DFT results

[DFT-r2SCAN] WNi2Rh3 (space group Cmmm): volume = 13.1 Å3/atom
[DFT-r2SCAN] Mg2Pt3Al (space group Cmmm): volume = 15.1 Å3/atom